formula; system; method; remark; length of the diffusive jump over the energy barrier [Å]; maximum displacement of any glass atom between the initial and final states of the hop [Å]; hopping barrier for that one jump from its shallower minimum, using coarser settings [eV]; hopping barrier for that one jump from its deeper minimum, using coarser settings [eV]
a-C:H (36 at.% H, C96H54); one HF molecule, at the bottleneck of one cell, 21-membered C ring, centered 1.37 Å from the nearest atom of the unperturbed glass, shortest contact H–H 1.56 Å; r2SCAN+rVV10; the glass is a bond-switching model; 5.0; 0.3; 0.92; 1.16
phosphosilicate glass with one P to eight Si (modelled as Si32P4O74); one Ar atom, at one cell's bottleneck, in a ring of 9 Si, 1 P and 10 O atoms, centred 2.23 Å from the nearest atom of the undisturbed glass, closest contact Ar to O 2.70 Å; r2SCAN+rVV10; the glass is a bond-switching model; 6.4; 0.2; 0.96; 1.15
a-SiO2 (1 OH per 6 Si, Si36O75H6 supercell); one triplet O2 molecule, bottleneck geometry for a single cell: centre to nearest atom of the empty glass 0.63 Å, shortest guest–glass separation O···H 1.97 Å; r2SCAN+rVV10; "the glass is a bond-switching model; the search can miss sites where the gas takes an electron or reacts"; 6.0; 1.7; 0.74; 0.96
amorphous SiOCN with 11% H (modelled as Si40O40N18C10H14); one HF molecule, at one cell's bottleneck, centred 2.16 Å from the nearest atom of the undisturbed glass, closest contact H to N 2.16 Å; r2SCAN+rVV10; "the glass is a bond-switching model; for the intact gas, which may also react with the glass; the gas only turns or shifts at the saddle"; 0.3; 0.3; 0.07; 0.09
amorphous SiO2 of low density; one HF molecule, at one cell's bottleneck, in a ring of 13 Si and 13 O atoms, centred 2.92 Å from the nearest atom of the undisturbed glass, closest contact H to O 2.60 Å; r2SCAN+rVV10; "the glass is a bond-switching model; a lower path may be missing"; 2.2; 0.1; 0.08; 0.16
fluorosilicate glass (SiOF) with 7% F (modelled as Si36F8O68); one NO molecule, at one cell's bottleneck, in a ring of 7 Si and 7 O atoms, centred 2.09 Å from the nearest atom of the undisturbed glass, closest contact O to O 2.61 Å; r2SCAN+rVV10; "the glass is a bond-switching model; the search can miss sites where the gas takes an electron or reacts"; 4.6; 0.3; 0.10; 0.74
BPSG with an atomic ratio B:P:Si = 3:2:14 (modeled as Si28B6P4O75); one NO molecule, at one cell's bottleneck, in a ring of 5 Si, 1 B, 1 P and 7 O atoms, centred 2.21 Å from the nearest atom of the undisturbed glass, closest contact N to B 2.52 Å; r2SCAN+rVV10; "the glass is a bond-switching model; the search can miss sites where the gas takes an electron or reacts"; 3.1; 0.4; 0.01; 0.67
amorphous Si2N2O; one H2 molecule, at one cell's bottleneck, in a ring of 5 Si, 3 N and 2 O atoms, centred 1.5 Å from the nearest atom of the undisturbed glass, closest contact H to O 1.89 Å; r2SCAN+rVV10; a learned potential made the glass; 3.6; 0.2; 0.59; 1.32